amorphous InGaZnO4 (cooled at 270 K/ps), Ga atom (bonded to 4 O; 3.12 Å from the defect) at an O vacancy holding two H (charge 0; as two H on metals; the missing O was bonded to 2 In and 2 Zn; nearest metals Zn at 1.8 Å, Zn at 2.0 Å, In at 2.2 Å, Ga at 3.4 Å and Ga at 3.5 Å); HSE06 on r²SCAN geometries (remark: such values missed their lab check; a learned potential made the glass; includes a lasting rearrangement of the glass); ⁷¹Ga C_Q: 15.9 MHz
amorphous indium gallium zinc oxide with an atomic ratio of In:Ga:Zn = 3:1:2, Ga atom (bonded to 4 O; 3.41 Å from the defect) at an O vacancy holding one H (charge +1; as H on metal; the missing O was bonded to 2 In and 1 Ga; nearest metals Ga at 1.8 Å, In at 2.2 Å, In at 2.4 Å, Ga at 3.4 Å and Zn at 3.5 Å); DFT (r2SCAN) (remark: such values missed their lab check; a learned potential made the glass); ⁷¹Ga C_Q: -18.1 MHz; η (EFG): 0.40
amorphous In-Ga oxide (In:Ga = 3:1), Ga atom (bonded to 5 O at 1.87 to 2.26 Å), defect-free, quenched sample 1; HSE06 on r²SCAN geometries (remark: such values missed their lab check; a learned potential made the glass); ⁷¹Ga C_Q: -7.5 MHz
amorphous indium gallium zinc oxide with an atomic ratio of In:Ga:Zn = 1:3:2, Ga atom (bonded to 5 O; to 4 O without the defect; 3.48 Å from the defect) at interstitial H (charge +1; as a hydroxyl; nearest metals Zn at 2.5 Å, In at 2.5 Å, Ga at 2.5 Å, Zn at 2.6 Å and In at 2.7 Å); DFT (r2SCAN) (remark: such values missed their lab check; a learned potential made the glass); ⁷¹Ga C_Q: 6.4 MHz; η (EFG): 0.23
gallium zinc oxide (amorphous, 2 Ga per 1 Zn), Ga atom (bonded to 4 O; 3.91 Å from the defect) at interstitial H (charge -1; as H on metal; nearest metals Ga at 1.6 Å, Ga at 2.1 Å, Ga at 2.9 Å, Zn at 3.1 Å and Zn at 3.2 Å); DFT (r2SCAN) (remark: such values missed their lab check; a learned potential made the glass; usually not the lowest form at this charge; includes a lasting rearrangement of the glass; the sign means little, as η is near 1); ⁷¹Ga C_Q: 9.2 MHz; η (EFG): 0.95
amorphous Ga-Zn oxide (Ga:Zn = 1:1), Ga atom (bonded to 4 O; 2.41 Å from the defect) at interstitial H (charge -1; as H on metal; nearest metals Zn at 1.7 Å, Zn at 1.9 Å, Ga at 2.4 Å, Ga at 3.2 Å and Zn at 3.3 Å); LAK on r²SCAN geometries (remark: such values missed their lab check; a learned potential made the glass; usually not the lowest form at this charge); ⁷¹Ga C_Q: -16.4 MHz
indium gallium oxide (amorphous, 1 In per 2 Ga), Ga atom (bonded to 5 O at 1.87 to 2.11 Å), defect-free, quenched sample 1; r²SCAN with semicore states (remark: such values missed their lab check; a learned potential made the glass); ⁷¹Ga C_Q: 15.0 MHz
amorphous Ga-Zn oxide (Ga:Zn = 5:1), Ga atom (bonded to 3 O and 1 H; to 4 O without the defect; 1.67 Å from the defect) at an O vacancy holding one H (charge +1; as H on metal; the missing O was bonded to 3 Ga; nearest metals Ga at 1.7 Å, Ga at 1.8 Å, Ga at 2.2 Å, Ga at 3.5 Å and Ga at 3.5 Å); LAK on r²SCAN geometries (remark: such values missed their lab check; a learned potential made the glass); ⁷¹Ga C_Q: 27.0 MHz
amorphous In-Ga oxide (In:Ga = 1:5), Ga atom (bonded to 4 O; 2.98 Å from the defect) at interstitial H (charge -1; as a hydroxyl; nearest metals Ga at 2.3 Å, Ga at 2.4 Å, In at 2.6 Å, Ga at 2.8 Å and Ga at 3.0 Å); HSE06 on r²SCAN geometries (remark: such values missed their lab check; a learned potential made the glass; metals trap two of the electrons, and in HSE06 such forms are almost never as stable as charge +1); ⁷¹Ga C_Q: 12.0 MHz
amorphous indium gallium zinc oxide with an atomic ratio of In:Ga:Zn = 4:2:3, Ga atom (bonded to 4 O at 1.81 to 1.92 Å), defect-free, quenched sample 3; DFT (r2SCAN) (remark: such values missed their lab check; a learned potential made the glass); ⁷¹Ga C_Q: 16.3 MHz; η (EFG): 0.86
amorphous indium gallium zinc oxide with an atomic ratio of In:Ga:Zn = 1:4:1, Ga atom (bonded to 5 O at 1.87 to 2.06 Å), defect-free, quenched sample 2; r²SCAN with semicore states (remark: such values missed their lab check; a learned potential made the glass); ⁷¹Ga C_Q: 12.0 MHz
amorphous Ga2O3, Ga atom (neighbours O at 1.82, 1.83, 1.88 and 1.96 Å; nearest metal Ga at 3.16 Å; 2.49 Å from the defect) at interstitial H (charge +1; as a hydroxyl; nearest metals Ga at 2.5 Å, Ga at 2.7 Å, Ga at 2.8 Å, Ga at 2.8 Å and Ga at 2.8 Å); DFT (r2SCAN) (remark: such values missed their lab check; a learned potential made the glass); ⁷¹Ga C_Q: 23.3 MHz; η (EFG): 0.84
indium gallium oxide (amorphous, 1 In per 1 Ga), Ga atom (bonded to 4 O; 3.58 Å from the defect) at an O vacancy (charge 0; the missing O was bonded to 1 In and 2 Ga; nearest metals Ga at 1.5 Å, Ga at 1.6 Å, In at 2.3 Å, In at 3.5 Å and Ga at 3.6 Å); HSE06 on r²SCAN geometries (remark: such values missed their lab check; a learned potential made the glass; includes a lasting rearrangement of the glass; the sign means little, as η is near 1); ⁷¹Ga C_Q: 15.3 MHz
amorphous indium gallium zinc oxide with an atomic ratio of In:Ga:Zn = 1:3:6, Ga atom (bonded to 4 O at 1.80 to 1.90 Å), defect-free, quenched sample 4; r²SCAN with semicore states (remark: such values missed their lab check; a learned potential made the glass); ⁷¹Ga C_Q: -15.2 MHz
amorphous In-Ga-Zn oxide (In:Ga:Zn = 1:1:4), Ga atom (with a share of the trapped electrons; neighbours O at 1.83, 1.90 and 1.95 Å; nearest metal Zn at 2.44 Å; 2.75 Å from the defect) at an O vacancy holding one H (charge -1; as H on metal; the missing O was bonded to 2 Ga and 1 Zn; nearest metals Ga at 1.8 Å, Zn at 1.9 Å, Ga at 2.7 Å, Ga at 3.1 Å and Ga at 3.4 Å); DFT (r2SCAN) (remark: such values missed their lab check; a learned potential made the glass; it may ionize in a larger cell; metals trap two of the electrons, and in HSE06 such forms are almost never as stable as charge +1); ⁷¹Ga C_Q: -18.1 MHz; η (EFG): 0.55
amorphous indium gallium zinc oxide with an atomic ratio of In:Ga:Zn = 3:2:1, Ga atom (bonded to 4 O; 3.31 Å from the defect) at an O vacancy (charge 0; the missing O was bonded to 2 In and 1 Ga; nearest metals In at 1.8 Å, In at 2.3 Å, Ga at 2.6 Å, Ga at 3.0 Å and Ga at 3.3 Å); LAK on r²SCAN geometries (remark: such values missed their lab check; a learned potential made the glass; it may ionize in a larger cell); ⁷¹Ga C_Q: 24.2 MHz
amorphous indium gallium zinc oxide with an atomic ratio of In:Ga:Zn = 2:3:1, Ga atom (bonded to 4 O; 3.35 Å from the defect) at interstitial H (charge -1; as a hydroxyl; nearest metals Zn at 2.5 Å, Ga at 2.5 Å, Ga at 2.6 Å, Ga at 2.8 Å and Ga at 3.2 Å); DFT (r2SCAN) (remark: such values missed their lab check; a learned potential made the glass; metals trap two of the electrons, and in HSE06 such forms are almost never as stable as charge +1); ⁷¹Ga C_Q: 15.2 MHz; η (EFG): 0.34
amorphous indium gallium zinc oxide with an atomic ratio of In:Ga:Zn = 2:1:1, Ga atom (bonded to 4 O; to 5 O without the defect; 3.39 Å from the defect) at interstitial H (charge -1; as H on metal; nearest metals Zn at 1.6 Å, In at 2.1 Å, Ga at 2.7 Å, Zn at 2.8 Å and In at 3.2 Å); HSE06 on r²SCAN geometries (remark: such values missed their lab check; a learned potential made the glass; usually not the lowest form at this charge); ⁷¹Ga C_Q: 23.5 MHz
amorphous In-Ga-Zn oxide (In:Ga:Zn = 1:2:1), Ga atom (bonded to 4 O; 2.96 Å from the defect) at interstitial H (charge -1; as H on metal; nearest metals Ga at 1.5 Å, Ga at 2.7 Å, In at 2.8 Å, Ga at 3.0 Å and Ga at 3.0 Å); HSE06 on r²SCAN geometries (remark: such values missed their lab check; a learned potential made the glass; usually not the lowest form at this charge; includes a lasting rearrangement of the glass); ⁷¹Ga C_Q: -27.0 MHz
amorphous In-Ga-Zn oxide (In:Ga:Zn = 2:2:1), Ga atom (bonded to 4 O at 1.83 to 1.93 Å), defect-free, quenched sample 2; r²SCAN with semicore states (remark: such values missed their lab check; a learned potential made the glass); ⁷¹Ga C_Q: 19.1 MHz